N2H4* → 2 NH2* on Cp-precovered Rh(111) (1.3 Cp/nm²), cell cross-section 1.57 nm^2 by rev-vdW-DF2 => N–N distance at the transition state (breaking bond) 1.97 Å, imaginary frequency of the transition state (magnitude, rigid slab) 279 cm⁻¹, q_ads(TS), net Bader charge -0.09 e, ZPE correction to the forward barrier -0.11 eV
conversion of one adsorbed N2H4 to 2 adsorbed NH2 species on the iridium (111) surface precovered by PF3 at an areal density of 2.9 per nm², cell cross-section 1.03 nm^2 by rev-vdW-DF2 (remark: the barrier may be too low, as DFT didn't follow the whole path) => N–N distance at the transition state (breaking bond) 1.95 Å, imaginary frequency of the transition state (magnitude, rigid slab) 241 cm⁻¹, q_ads(TS), net Bader charge 0.04 e, ZPE correction to the forward barrier -0.10 eV